According to B3LYP-D4/C-PCM, the aqueous cleavage of the Si-N bond of Si(NHSiH3)3-NH2 (a cluster model of silicon nitride) by water (helped by NH4⁺) (3 further explicit waters, etchant at 1 mol/L, associative path) (remark: this method missed its lab check; the vibrations don't confirm a saddle; ωB97M-V's Si-N barriers are far below those from measured etch rates) has a Gibbs energy rise at 25 °C (between the two points that set ωB97M-V's barrier) of 63.1 kJ/mol.